NiPd<sub>2</sub>Sc<sub>3</sub> (P4/mmm, No. 123), ε_[110] = -2%, uniaxial; MACE-MPA-0 (machine-learned potential) (remark: without LO-TO splitting); highest phonon wavenumber at q = 0 (without LO–TO splitting) 212 cm-1
2H-CuScO<sub>2</sub>, under uniaxial strain of +2% in the [0001] direction, other dimensions fixed; DFT-r2SCAN (remark: without LO-TO splitting); highest phonon wavenumber at q = 0 (without LO–TO splitting) 706 cm-1
PbCd<sub>2</sub>S<sub>2</sub>Te (P3m1, No. 156); DFT-PBEsol (remark: without LO-TO splitting); highest phonon wavenumber at q = 0 (without LO–TO splitting) 277 cm-1
ordered HgSe<sub>0.5</sub>Te<sub>0.5</sub> (P3m1, No. 156), ε_[1-100] = +2.25%, uniaxial; BEEF-vdW (remark: without LO-TO splitting); highest phonon wavenumber at q = 0 (without LO–TO splitting) 149 cm-1
BiCsS<sub>2</sub> (R-3m, No. 166); vdW-DF-C09 (remark: without LO-TO splitting); highest phonon wavenumber at q = 0 (without LO–TO splitting) 251 cm-1
TiSn3C4 (R3m); PET-OMat-S (machine-learned potential) (remark: without LO-TO splitting); highest phonon wavenumber at q = 0 (without LO–TO splitting) 688 cm-1
BiInO<sub>2</sub> (P6<sub>3</sub>/mmc, No. 194), -3.6% equibiaxial strain in (11-20), other strain components zero; DFT-PBEsol (remark: without LO-TO splitting); highest phonon wavenumber at q = 0 (without LO–TO splitting) 581 cm-1
SnGeTiO<sub>6</sub> (P312, No. 149), using the SnGeSiO<sub>6</sub> cell parameters; DFT-HSE06 (remark: without LO-TO splitting); highest phonon wavenumber at q = 0 (without LO–TO splitting) 856 cm-1
Ni<sub>2</sub>SrSi<sub>2</sub> (I4/mmm, No. 139), (001) biaxial strain, ε = -2.4%; DFT-PBEsol (remark: without LO-TO splitting); highest phonon wavenumber at q = 0 (without LO–TO splitting) 369 cm-1
Al<sub>2</sub>Se<sub>2</sub>Te (I4<sub>1</sub>md, No. 109), at a pressure of 8 GPa; DFT-r2SCAN (remark: without LO-TO splitting); highest phonon wavenumber at q = 0 (without LO–TO splitting) 474 cm-1
ScY<sub>3</sub>O (Pm-3m, No. 221); DFT-r2SCAN (remark: without LO-TO splitting); highest phonon wavenumber at q = 0 (without LO–TO splitting) 303 cm-1
ordered CdSe<sub>0.2</sub>Te<sub>0.8</sub> (R3m, No. 160), (0001) biaxial strain, ε = -1%; PET-OMat-S (machine-learned potential) (remark: without LO-TO splitting); highest phonon wavenumber at q = 0 (without LO–TO splitting) 174 cm-1